Calculated properties

Calculations on the (100) surface of Sc5InN6 (C2/m) (14.3 Å film) with TPSS yield a calculated electronic band gap of 0.28 eV. Calculations on a slab model of the (010) surface of WZrSi<sub>2</sub> (~10 Å thick, indexed on the ordered crystal's axes, outermost Zr replaced by Ta) with revPBE yield a near-Fermi-level density of states (DOS, window half-width ≈ 0.2 eV) of 0.863 states/eV per atom. With DFT (PBEsol), we obtain for a neutral P vacancy in orthorhombic Pt<sub>10</sub>GaAlP<sub>2</sub> (Pmmm) (28-atom supercell) an average outward displacement of the defect's nearest neighbors of -0.043 angstrom and a maximum host-atom displacement Δr<sub>max</sub> of 0.081 angstrom. Calculations on zincblende SiGe (110) (F-43m) (film thickness: 9.9 Å, termination: H) with DFT-LDA yield an E<sub>vac</sub> − E<sub>CBM</sub> of 3.26 eV. With DFT (PBEsol), we obtain for a Re dopant on a Mo site in cubic MoRu<sub>2</sub>Al (Fm-3m) (1 of 8 replaced) (remark: doubtful) a near-Fermi-level density of states (DOS, window half-width ≈ 0.4 eV) of 0.807 states/eV per atom. With BLYP, we obtain for tetragonal gallium bismuthide (100) (P4/nmm) (t<sub>film</sub> = 9.3 Å) (remark: doubtful: it includes the strain energy of another functional's geometry) a surface energy per unit area of 0.19 J m-2. With HSE06@PBE, we obtain for monoclinic PTeAsSe<sub>2</sub> (Cm) (remark: doubtful: the step to a band edge, which was taken from another method's bands, may not hold here) a calculated electronic band gap of 0.46 eV. With PET-OMat-S (machine-learned potential), we obtain for a neutral Ge antisite on the Si site (next to 1 Ge and 3 Si) in cubic Si<sub>7</sub>Ge (P-43m) (Ge-rich environment, 32 atoms per supercell) an energy of formation of 0.05 eV.